Calculated properties

formula & space group & case & theory & result \\
\hline
B2 TiNi & Pm-3m & - & DFT-LDA & DOS near E$_{F}$ (about ±0.2 eV) 1.343 states/eV per atom; average electron speed at the Fermi level 3.561 10⁵ m/s \\
Re$_{2}$Se$_{3}$Te & P3m1 & under 4 GPa & DFT-LDA & DOS near E$_{F}$ (about ±0.2 eV) 0.801 states/eV per atom \\
HfZrC2 & R-3m & on the lattice of HfTiC2 & MS2 & DOS near E$_{F}$ (about ±0.2 eV) 0.130 states/eV per atom \\
Mo2Nb2CN3 & I4/mmm & at 10 GPa & revTPSS & DOS near E$_{F}$ (about ±0.2 eV) 0.554 states/eV per atom \\